Computed values

PbSr₄S₅ (I4/mmm, No. 139), substitutional Sb impurity at the S site (SbS) (next to 6 Sr), 1 in 25
functional: DFT (r2SCAN)
substitution energy: 4.39 eV

CsNdS2 (R-3m), (11-20) surface, 6.3 Å film
functional: DFT (PBEsol)
electron affinity: 3.05 eV

AlZr₃C₂ MAX phase, substitutional Mg impurity at the Al site (MgAl), 1 in 6
functional: HSE12
density of states within about 0.4 eV of the Fermi level: 0.246 states/eV per atom

KGeO₆I (P312, No. 149)
functional: MACE-MPA-0 (machine-learned potential)
volume: 15.7 Å³ per atom

Ti2NAs (R3m), neutral Ti vacancy (site 1 of 2), 28-atom cell
functional: hybrid DFT (HSE06)
density of states within about 0.4 eV of the Fermi level: 0.316 states/eV per atom

Ag₂MgI₄ (I-42m, No. 121)
functional: hybrid DFT (HSE06)
formation energy: -0.81 eV per atom

InLa₂Si₂ (P4/mbm, No. 127), substitutional Ga impurity at the Si site (GaSi), 1 in 12
functional: DFT (PBEsol)
substitution energy: 0.15 eV

Sn₇Y₃ (100) surface (Cmmm, No. 65), 4.4 Å film
functional: DFT-LDA
remark: doubtful: it includes the strain energy of another functional's geometry
surface energy: 0.98 J/m²

Pd₂SrGe₂ (100) surface (I4/mmm, No. 139), 6.6 Å film
functional: DFT (r2SCAN)
mean distance to the nearest neighbour: 2.623 Å
distance between the film's outermost nuclei: 4.511 Å
shortest distance between two atoms: 2.422 Å

CuMgP (11-20) surface (P6₃mc, No. 186), 5.9 Å film
functional: HSE12s
remark: doubtful: the cells may differ in a second way, such as a distortion that only some of them made, so their differences needn't come from the stated change
electron affinity: 3.21 eV

Pb₃SSeTe (P3m1, No. 156), substitutional Br impurity at the Se site (BrSe) (site 2 of 2), 1 in 6
functional: vdW-DF
remark: doubtful: it includes the strain energy of another functional's geometry
substitution energy: -0.22 eV

HfCo₂Si₂ (I4/mmm, No. 139), substitutional Sb impurity at the Co site (SbCo), 1 in 10
functional: mBEEF
remark: doubtful: it includes the strain energy of another functional's geometry
substitution energy: 4.62 eV

SnTiSe₄ (P-3m1, No. 164), substitutional Sb impurity at the Sn site (SbSn), 1 in 6
functional: rVV10
density of states within about 0.4 eV of the Fermi level: 0.405 states/eV per atom

W₂Se₃Te (P2/m, No. 10), free-standing 2D crystal, 1 layer
functional: HSE06+D3(BJ)
remark: doubtful
ionization energy: 5.55 eV

Pt2AgTe3 (P-3m1)
functional: OFR2
density of states within about 0.4 eV of the Fermi level: 0.338 states/eV per atom

Au4Ag2CdSn2 (Cm)
functional: BEEF-vdW
volume: 21.2 Å³ per atom